Calculated properties

Compound, Case, Functional, Remark, Result
interstitial H near the interface of SiO2 on Si(001) under 1.5% biaxial compression, "1.4 Å into the amorphous SiO2 from interface 1, bonded to 1 Si at charge +1, bonded to 1 O at charge -1", HISS, "one site in one model; its rebonding leaves an atom further out short of a bond; the H stays a proton, with its electrons on the stack's own atoms; the same calculation in HSE06 missed its lab check", "Hubbard U of the defect level, U_eff, with q = 0 as the middle charge state -0.28 eV"
bare Pnma-NiSi(010) (shortest cell edge along b), "reacted BuSH (split into C4H9S (on Si) and H (on Si)), adsorbed at a surface density of 0.89 × 10¹⁴ per cm²", r2SCAN on r2SCAN+rVV10 geometries, "the thin slab distorts; the surface is metastable, as it has a lower form; other products may be lower", Φ (with adsorbate) 4.18 eV
"hydroxylated anatase TiO2(001), with 4.7 terminal OH per nm²", "reaction O-H* + O-Ti(NEt2)3* → (O)2Ti(NEt2)2* + HNEt2 (later ligand exchange; following O-H* + Ti(NEt2)4 → O-Ti(NEt2)3* + HNEt2; the grafted Ti is bonded to one O of the surface), 1.28 nm² cell", HSE06-D3(BJ)//r2SCAN+rVV10, r2SCAN+rVV10 missed its lab check on barriers; may be largely strain; the forward barrier counts from a state in which a bond has already changed, "energy barrier measured from an intermediate 0.27 eV; reverse activation barrier with an intermediate as starting state 0.40 eV; Ea,overall incl. desorption (largest energy increase from any state to a later one) 0.40 eV"
gaseous Ru(CH3O)F4, -, r2SCAN-D4//ωB97X-D3(BJ), -, "quartet-to-doublet spin-state energy difference, E_doublet − E_quartet 56.8 kJ mol⁻¹"
aqueous-phase reaction of HF with Si(SiH3)(OH)2-SiH3 (Si cluster model) that breaks the Si-Si bond, "associative pathway, 4 additional explicit waters, etchant concentration 1 mol/L", ωB97M-V/SMD//B3LYP-D4, this method missed its lab check, "effective activation Gibbs energy at 25 °C (maximum rise above the lowest preceding minimum, reactants included) 68.2 kJ mol⁻¹; log10 of the reaction rate per bond in 1/s from the Eyring equation at 25 °C with 1 M etchant 0.8; log10 of the dilute-limit bimolecular TST rate constant per bond in M⁻¹ s⁻¹ at 25 °C 0.8"
binding of C3H2O4²⁻ to [Pb(C3H2O4)(H2O)3] in water to give [Pb(C3H2O4)2(H2O)]²⁻ and 2 H2O, "ligand, in any protonation state: malonate", r2SCAN-D4/SMD//B3LYP-D4 with no outer waters, the same calculation in ωB97M-V/SMD missed its lab check; the method's mean absolute error on like measurements is 10.1 log units, common logarithm of the equilibrium binding constant at 25 °C 7.7
amorphous In-Ga oxide (In:Ga = 2:1), "In atom (neighbours O at 2.20, 2.22, 2.29, 2.31 and 2.38 Å; H at 1.90 Å; nearest metal Ga at 3.31 Å; 1.9 Å from the defect) at an O vacancy holding one H (charge +1; as H on metal; the missing O was bonded to 4 In; nearest metals In at 2.2 Å, In at 2.2 Å, In at 2.4 Å, In at 2.6 Å and In at 3.6 Å)", DFT-r2SCAN, "such values missed their lab check, which had only other elements; a learned potential made the glass", ¹¹⁵In nuclear quadrupole coupling constant (C_Q) -72 MHz; EFG asymmetry parameter η 0.84
"Si0.5Ge0.5(100) with OH on the Si atom and H on the Ge atom of every dimer, alternating sides along the row", "band of the Si-O stretch of OH bonded to Si (mixed with the bend of OH bonded to Si; motion of the slab's own bonds; 2 modes per cell) at the reacting site after the step O-H* + SiMe3(NMe2) → O-SiMe3* + HNMe2, A_cell = 1.2 nm²", r2SCAN+rVV10, one random arrangement of the alloy; the product may have lower forms, intensity-weighted band centre (harmonic) 809 cm⁻¹; harmonic wavenumber ν̃ of the deuterated analogue (D instead of H) 763 cm⁻¹